| Compound | Space group | Case | Functional | Remark | Result |
|---|---|---|---|---|---|
| Sc4AuAg2Cd | R-3m | +3% uniaxial strain along [0001], other dimensions held | SG4 | - | density of states within about 0.2 eV of the Fermi energy 0.898 states/eV per atom |
| Ti5Pb | Cmmm | - | r2SCAN meta-GGA | - | density of states within about 0.2 eV of the Fermi energy 1.124 states/eV per atom |
| Cu6Ga | R-3m | - | HISS+SOC | - | density of states within about 0.2 eV of the Fermi energy 0.236 states/eV per atom |
| Ag2IrBr6 | Fm-3m | in the unit cell of K2IrBr6 | AM05 | - | density of states within about 0.2 eV of the Fermi energy 0.822 states/eV per atom |
| CaFe2C2 | I4/mmm | pressurized to 6 GPa | GGA-PBEsol | - | density of states within about 0.2 eV of the Fermi energy 0.561 states/eV per atom |
| V3WFe2 | P4/mmm | in the unit cell of Ta3WFe2 | GGA-PBEsol | doubtful | density of states within about 0.2 eV of the Fermi energy 0.952 states/eV per atom; spin polarization near EF 26.00 %; largest on-site spin moment 2.090 μ_B |
| La2Ru2GaSi | P4mm | - | OFR2 | - | density of states within about 0.2 eV of the Fermi energy 0.816 states/eV per atom |
| Ag | Fm-3m | +1.5% biaxial strain in the (110) plane, other dimensions held | DFT-LDA | - | density of states within about 0.2 eV of the Fermi energy 0.276 states/eV per atom; average vF 13.88 10⁵ m/s |